Simulation summary

[PBEsol] Fe2Pd7 [Fmmm], neutral H interstitial, 27-atom cell: N(E) within ~0.4 eV of E_F = 0.814 states/eV per atom, spin polarization P close to the Fermi level = -41.06 %, net spin magnetic moment per cell = 25.97 μ_B, largest atomic spin magnetic moment = 3.241 μ_B
[PBEsol] VAlO3 [#11], (100) surface plane, 19.6 Å slab (remark: not the ground state; doubtful: two programs disagree under PBEsol): largest atomic spin magnetic moment = 1.611 μ_B
[PBEsol] CaHOAt [#12], Se atom occupying an At lattice site (Se_At), 1/8 substitution: unit-cell edge length a = 12.38 Å, cell parameter along the b axis = 4.008 Å, c = 7.214 Å, average distance from the impurity site to the 2 nearest atoms = 2.940 Å, per-atom volume change ΔV/V_0 = -2.088 %
[r2SCAN+D3(BJ)] Zr3TaS8 [#166], Nb atom occupying a Ta lattice site (Nb_Ta), 1/4 substitution: substitutional energy = 0.12 eV
[HSE06] NpSi2 (neptunium disilicide) [#15], neutral interstitial Si (Si_i), 24 atoms per supercell: N(E) within ~0.4 eV of E_F = 0.444 states/eV per atom, spin polarization P close to the Fermi level = -0.97 %, net spin magnetic moment per cell = 0.583 μ_B, largest atomic spin magnetic moment = 3.595 μ_B
[r²SCAN] Ga4N3P [I-42m], neutral P-on-N antisite (site 2 of 2), 32-atom cell: mean radial displacement of the defect's first coordination shell (positive outward) = 0.246 Å, greatest distance moved by any host atom = 0.250 Å
[vdW-DF2] Ta4WSe10, sheet: work function Φ = 5.68 eV
[r²SCAN] BaIrO3 [P63mc], (11-20) surface, 11.4 Å film: surface energy γ = 0.71 J/m2
[PBEsol] TlCdInBr6 [#149], (11-20) surface plane, 7.0 Å slab: CBM depth below vacuum = 4.28 eV
[HSE06] orthorhombic silver gallium disulfide: harmonic average of the effective mass of holes over crystal directions = 0.549 mₑ
[r²SCAN] VNiGa [P-6m2], (11-20) surface, 8.1 Å film: N(E) within ~0.2 eV of E_F = 1.133 states/eV per atom
[PBEsol] Zr2NbSi2 [#127], (101) surface plane, 11.4 Å slab: surface energy γ = 2.60 J/m2
[OFR2] Mg2Sc3Ag [#123], neutral vacancy on the Mg sublattice (V_Mg), 24 atoms per supercell: N(E) within ~0.4 eV of E_F = 1.112 states/eV per atom
[LDA] Cd9Al2Zn13O24 [P31m], middle pair: calculated occupied-unoccupied gap = 0.000 eV
[PBEsol] La6Co2N [#12]: K_0 = 27 GPa
[PBEsol] TiSiC2 [#160], vanadium atom occupying a Ti lattice site (site 2 of 2), 1/8 substitution (remark: doubtful): substitutional energy = 0.75 eV